{"compound": "low-density a-InGaZnO₄ (ρ = 5.24 g/cm³)", "system": "Ga atom (bonded to 4 O; 3.34 Å from the defect) at interstitial H (charge -1; as H on metal; nearest metals Zn at 1.6 Å, In at 2.0 Å, Ga at 2.9 Å, Ga at 3.1 Å and In at 3.3 Å)", "method": "HSE06 on r²SCAN geometries", "remark": "such values missed their lab check; a learned potential made the glass; usually not the lowest form at this charge", "⁷¹Ga quadrupole coupling C_Q (eQV_zz/h) [MHz]": -20.1}
{"compound": "porous organosilicate glass (SiCOH) with two methyl groups to three Si (modelled as Si27C18O45H54)", "system": "one Cl2 molecule, at one cell's bottleneck, centred 2.9 Å from the nearest atom of the undisturbed glass, closest contact Cl to H 3.04 Å, at the transition state", "method": "r²SCAN+rVV10", "remark": "the glass is a bond-switching model; for the intact gas, which may also react with the glass; what the saddle joins is unconfirmed; one of the path's saddles is unconfirmed, so the barrier may be too low; the top is approximate, as no saddle converged", "net molecular charge (Bader) [e]": 0.00, "intramolecular bond distance [Å]": 1.982, "maximum host-atom displacement [Å]": 0.37, "ΔE_strain of the amorphous host [eV]": 0.01}
{"compound": "C54 TiSi2(001) with 15.9 O atoms per nm², deposited at random and annealed", "system": "mean of 2 samples, 157 Å² surface cell, with a the shortest axis and c the longest", "method": "LAK + Boltzmann transport", "remark": "the same calculation in r2SCAN missed its lab check on pure metals; the bare face reconstructs in this cell", "1 - p (0 for a specular surface)": 0.714, "current-direction-averaged slope of film resistivity versus inverse thickness per surface, thick-film limit [μΩ cm nm]": 11.68, "(ρ_film − ρ_0)·t/2 for a thick film with two identical surfaces, j ∥ [100] [μΩ cm nm]": 13.12, "(ρ_film − ρ_0)·t/2 for a thick film with two identical surfaces, j ∥ [010] [μΩ cm nm]": 10.22}
{"compound": "Mo(PF₃)₆* → Mo(PF₃)₅* + PF₃* on Si-terminated Mo₃Si(110)", "method": "harmonic transition-state theory on rev-vdW-DF2", "remark": "this method missed its lab check on barriers", "log10 of the forward rate coefficient in s⁻¹ at 200 °C": -0.6, "log10 of the forward rate coefficient in s⁻¹ at 300 °C": 1.9, "log10 of the forward rate coefficient in s⁻¹ at 400 °C": 3.6, "common logarithm of the reaction probability per molecule striking the surface from the gas at 300 °C": -12.7}
{"compound": "H interstitial in 1:3:2 (In:Ga:Zn) amorphous In-Ga-Zn oxide", "system": "simulation cell of 168 atoms, sample ID 4, Fermi level at the conduction band bottom, energies vs. ½H₂", "method": "HSE06 (relaxed in HSE06)", "remark": "a learned potential made the glass; the activation energy is too high, to judge by measurements", "E_f + E_m (lowest formation energy, long-range migration barrier), q = +1 [eV]": 0.62}
{"compound": "DMATMS adsorbed on the bare Cu(111) surface", "system": "molecularly adsorbed at 1.14 per nm²", "method": "vdW-DF2", "remark": "the same calculation in r2SCAN+rVV10 missed its lab check", "binding energy to the surface (negative if bound) [eV]": -0.58}
{"compound": "reaction ZrCl(OH)₃(g) + e⁻ → ZrCl(OH)₂(g) + OH⁻(g)", "method": "ωB97M-V//ωB97X-D3(BJ)", "remark": "not checked against measurements", "minimum energy thermochemically required for the reaction at 0 K [eV]": 3.68}
{"compound": "a single Ge adatom on bare Si(100), with buckled dimers (p(2×2))", "method": "r²SCAN+rVV10", "remark": "this method missed its lab check on barriers; the search for paths was incomplete; a lower route may have been missed; probably depends on the cell's size; assumes that the spin changes freely along the path", "minimum activation energy for surface diffusion by hopping [eV]": 0.669, "E_d (hopping, second easiest direction) [eV]": 0.940}
{"compound": "hydroxylated (-111) face of monoclinic-phase HfO₂ bearing 2.3 terminal and 2.3 bridging OH groups per square nanometer", "system": "F atom (bonded to Hf; one of 2 alike) of intact adsorbed HfF4, θ = 0.76 nm⁻²", "method": "r²SCAN+rVV10", "F-Hf bond distance [Å]": 1.91, "vertical position with respect to the top non-H surface atom prior to adsorption [Å]": 1.9}
{"compound": "dehydrated a-SiO₂ surface carrying free OH groups (1.4 per nm²) alongside strained, exposed Si atoms", "system": "N atom (bonded to 2 H and N, and to Si of the surface) of intact adsorbed N2H4, θ = 0.69 nm⁻²", "method": "r²SCAN on r²SCAN+rVV10 geometries", "remark": "one small patch, and a learned potential made the glass; the surface is metastable, as it has a lower form", "ground-state Bader charge of N [e]": -1.00, "atoms-in-molecules (AIM) charge on N with the core vacancy present and its charge counted [e]": -1.10, "adsorbate Bader electron gain in the core-hole state (overstates charge transfer)": 0.15}
{"compound": "Cu₂O(100) model of the Cu native oxide, with 5.6 bridging OH sites per nm²", "system": "reaction O-H* + Ru(PhEt)(Et-chd) → O-Ru(Et-chd)(PhEt·H)* (Ru(PhEt)(Et-chd) = (1-ethyl-1,4-cyclohexadiene)(ethylbenzene)ruthenium), 1.43 nm² supercell", "method": "r²SCAN+rVV10", "remark": "this method missed its lab check on barriers; a lower path may exist; crowded by its periodic images", "barrier height measured from the adsorbed state [eV]": 1.62}
{"compound": "CHCCCCH* fragmentation step giving CHCCC* + CH* on an Mo(110) slab", "method": "r²SCAN+rVV10//rev-vdW-DF2", "remark": "the same calculation in rev-vdW-DF2 missed its lab check", "activation energy from the adsorbed reactant [eV]": 0.53}
{"compound": "P-doped (11-22)[1-100] symmetric tilt grain boundary in hcp Ru", "system": "1.06 solute atoms/nm²", "method": "r2SCAN", "remark": "this method missed its lab check", "impurity segregation energy at its preferred segregation site, relative to its preferred site in bulk ruthenium (negative if bound) [eV]": -0.64}
{"compound": "amorphous mixed oxide of indium, gallium and zinc in the atomic proportions 1:1:2", "system": "O atom (bonded to 1 In, 1 Ga and 2 Zn at 1.88 to 2.33 Å), sample 4, generated by quenching, no defect introduced", "method": "LAK on r²SCAN geometries", "remark": "such values missed their lab check; a learned potential made the glass", "C_Q (e²qQ/h) of ¹⁷O [MHz]": -2.75}
{"compound": "germanium monolayer on silicon (001)-(2×1), hydrogen-passivated away from the reaction site", "system": "reaction PHC(CH3)3* → PH2* + CH2C(CH3)2(g) (β-hydride elimination; the group's β H atom goes to the P atom that bore the alkyl) at the two atoms of one dimer (Ge-PHC(CH3)3 and Ge-H), 2.36 nm² surface cell", "method": "transition-state theory on r²SCAN+rVV10", "remark": "not checked against measurements; a lower path may exist", "log10 of the rate coefficient for crossing the barrier, in s⁻¹, at 400 °C": -4.6, "log10 of the rate coefficient for crossing the barrier, in s⁻¹, at 600 °C": -0.2, "log10 of the rate coefficient for crossing the barrier, in s⁻¹, at 800 °C": 2.5, "log10 of the rate coefficient for crossing the barrier, in s⁻¹, at 1000 °C": 4.4}
{"compound": "a-Al₂O₃/(-201) β-Ga₂O₃ heterostructure", "system": "Ga atom (bonded to 4 O at 1.77 to 2.08 Å; 5.0 Å from the defect's centre; 0.2 Å into the β-Ga2O3 from the interface) at an O vacancy with added H (charge +3; 4.6 Å into the β-Ga2O3 from the interface) in a stack", "method": "PBEsol ΔSCF on HSE06 geometries", "remark": "atoms' shifts narrowly missed their lab check; one small model of the interface; the glass has partly ordered; includes a wider rearrangement of the stack; atoms move off their sites; the passivant doesn't stay bonded at the defect", "defect-induced shift in the Ga 2p binding energy of the same atom [eV]": 1.12, "contribution of initial-state effects to the gallium 2p XPS shift compared with the same atom without the defect [eV]": 1.19, "final-state component of the Ga 2p CLS vs. the same atom in the defect-free cell [eV]": -0.07}
{"compound": "HF₂⁻-induced Si–O scission of Si(NH₂)₂(OH)-OSiH₃ (SiON cluster model) in water", "system": "plus 3 explicit H2O, etchant conc. 1 M, proceeding associatively", "method": "r²SCAN-D4/SMD//B3LYP-D4", "remark": "this method missed its lab check; probably overstates the barrier, as another protonated group would leave first", "ΔG‡ at 25 °C (maximum rise in G from the reactants or any prior minimum) [kJ/mol]": 72.1, "log10 of the Eyring rate constant per bond (s⁻¹) at 25 °C and 1 M etchant": 0.2}
{"compound": "surface reaction SiClF₃* → SiF₃* + Cl* on the Si-terminated PtSi(011) surface (axes b < a < c)", "method": "RPBE//rev-vdW-DF2", "remark": "not checked against measurements", "reaction energy for separately adsorbed reactants and products [eV]": -1.22}
{"compound": "the gas-phase reaction PMe2Et → PMe2 + Et", "method": "PBE0-D3(BJ)", "ΔH_diss(298 K) of the bond [kJ/mol]": 286.1, "reaction entropy at 298 K and 1 bar [J/(mol K)]": 188}
{"compound": "hydrogen transfer from adsorbed Ta(CH₃)₂(NH₃)Cl₂ to the N-terminated ε-TaN(10-11) surface to form adsorbed Ta(CH₃)₂(NH₂)Cl₂", "method": "optB88-vdW//rev-vdW-DF2", "remark": "the same calculation in rev-vdW-DF2 missed its lab check; further bonds break past the saddle", "activation energy from the adsorbed reactant [eV]": 1.00}
{"compound": "the gas-phase ion-pair formation e⁻ + MoCpF → MoCp⁺ + F⁻ + e⁻", "method": "CCSD(T)//ωB97X-D3(BJ)", "remark": "not checked against measurements; some of this molecule's thresholds have a large triples correction", "minimum energy thermochemically required for the reaction at 0 K [eV]": 9.01}
{"compound": "the reaction RuCl3* → RuCl2* + Cl* on Al-terminated RuAl(100)", "method": "harmonic transition-state theory on rev-vdW-DF2", "remark": "this method missed its lab check on barriers; a bond is so stretched that an adsorbate may be little more than its pieces", "log10 of the forward rate coefficient in s⁻¹ at 200 °C": 12.2, "log10 of the forward rate coefficient in s⁻¹ at 300 °C": 12.3, "log10 of the forward rate coefficient in s⁻¹ at 400 °C": 12.3}
{"compound": "gas-phase dissociative ionization e⁻ + SnMe3F → SnMe3 + F⁺ + 2 e⁻", "method": "r²SCAN-D4//ωB97X-D3(BJ)", "remark": "not checked against measurements", "minimum energy thermochemically required for the reaction at 0 K [eV]": 22.81}
{"compound": "single gas-phase pair of neutral K and Xe atoms", "system": "head-on approach along the lowest potential curve found, at the stated c.m. energy", "method": "scalar-relativistic r²SCAN", "remark": "not checked against measurements", "classical turning point at 1000 eV [Å]": 0.606, "classical turning point at 3000 eV [Å]": 0.4129}